We ran r²SCAN on TlGa3O6 (Pna21) and found that its formation energy per atom is -1.73 eV/atom.

When Mn2Co3As (P-3m1) is calculated with r²SCAN, the mass per unit volume is 8.57 g/cm³, the energy above the lowest-energy combination of other phases is 36 meV atom⁻¹, the energy of cohesion is 4.12 eV/atom and the DOS at the Fermi level is 0.31 per eV per atom.

We ran HSE on ZnGa4GeSi3O15 (P21/m) and found that its atomic volume is 11.9 A^3/atom.

When the (113) surface of Ba5O4Te (Cmcm) is calculated with r²SCAN, the ionization energy is 3.55 eV.